HISS gives C on Ga's site with added H near the interface of Al2O3 on cation-terminated In0.5Ga0.5As(001) (2.9 Å into the In0.5Ga0.5As from interface 1, the upper cation-terminated (001) face of In0.5Ga0.5As against Al2O3) (remark: one site in one model; a metastable level in HSE06; the defect moves or rebonds away from this site; the same calculation in HSE06 missed its lab check) an E(+2/+1) − EV, with EV of In0.5Ga0.5As of 0.75 eV.